Task: estimate the SCAN result for a (1 1 0)-oriented surface of AuCuIn (space group #107) (thickness t = 9.6 Å) (remark: doubtful: it includes the strain energy of another functional's geometry).
Answer: surface energy σ 0.57 J m-2

Task: estimate the MACE-MPA-0 (machine-learned potential) result for a (0 1 0)-oriented surface of La2Mn2CGe2 (space group #12) (thickness t = 10.2 Å).
Answer: surface energy σ 1.27 J m-2

Q: What does DFT-HSE06 give for a (1 0 0)-oriented surface of KPdH (space group #63) (thickness t = 13.6 Å)?
A: The surface energy σ is 0.31 J m-2.

Task: estimate the DFT-HSE06 result for a (0 0 1)-oriented surface of PbAl2TiO6 (space group #15) (thickness t = 5.5 Å).
Answer: surface energy σ 0.74 J m-2

Task: estimate the DFT-r2SCAN result for a (1 1 0)-oriented surface of Heusler FeCo2Ga (thickness t = 4.0 Å).
Answer: surface energy σ 2.19 J m-2

Task: estimate the PET-OMat-S (machine-learned potential) result for the (11-20) surface of NaFeH3 (space group P63/mmc) (7.5 Å film).
Answer: surface energy σ 0.34 J m-2

Q: What does PET-OMat-S (machine-learned potential) give for a (0 1 0)-oriented surface of Ta3Nb2VC6 (space group #12) (thickness t = 9.3 Å)?
A: The surface energy σ is 2.83 J m-2.

Q: What does DFT-r2SCAN give for a (1 0 0)-oriented surface of Hf2PdCu2 (space group #127) (thickness t = 13.6 Å)?
A: The surface energy σ is 2.01 J m-2.

Task: estimate the DFT-PBEsol result for a (0 0 1)-oriented surface of LaPd4Sn6 (space group #121) (thickness t = 5.0 Å).
Answer: surface energy σ 0.84 J m-2

Task: estimate the DFT-PBEsol result for a (1 0 0)-oriented surface of TaFePt2 (space group #139) (thickness t = 7.7 Å).
Answer: surface energy σ 2.92 J m-2

Q: What does DFT (LDA) give for the (11-20) surface of GaAlP2 (space group R-3m) (7.7 Å film) (remark: doubtful: it includes the strain energy of another functional's geometry)?
A: The surface energy σ is 1.05 J m-2.

Q: What does DFT-PBEsol give for a (1 0 0)-oriented surface of BaRuP (space group #129) (thickness t = 6.0 Å)?
A: The surface energy σ is 1.09 J m-2.

Task: estimate the DFT-HSE06 result for the (100) surface of FrLiZnPo2 (space group I-4m2) (4.6 Å film).
Answer: surface energy σ 0.20 J m-2

Q: What does DFT-r2SCAN give for a (10-10)-oriented surface of YPt2Sn (space group #194) (thickness t = 7.8 Å)?
A: The surface energy σ is 1.70 J m-2.

Task: estimate the DFT-PBEsol result for the (100) surface of Ru3Rh (space group Imm2) (4.0 Å film).
Answer: surface energy σ 3.44 J m-2

Task: estimate the DFT-HSE06 result for a (11-20)-oriented surface of Mg4Ag3Sn (space group #166) (thickness t = 9.5 Å) (remark: doubtful: it includes the strain energy of another functional's geometry).
Answer: surface energy σ 0.68 J m-2